Calculated properties

[r2SCAN] InGaZnO4 in the amorphous state, O atom (bonded to 3 In and 1 Ga; to 2 In and 1 Ga without the defect; 2.62 Å from the defect) at an O vacancy holding two H (charge +2; as one H on metal and a hydroxyl; the missing O was bonded to 3 In and 1 Zn; nearest metals In at 2.0 Å, In at 2.3 Å, In at 2.4 Å, Zn at 2.4 Å and Zn at 3.0 Å) (remark: not checked against measurements; a learned potential made the glass; without the cell's charged background, about 0.2 eV higher per unit of positive charge; with the core hole its sign may differ): initial-state O 1s binding energy relative to the average for oxygen in the defect-free film = 0.44 eV, initial-state chemical shift of the O 1s XPS binding energy from the same atom's defect-free value = 0.62 eV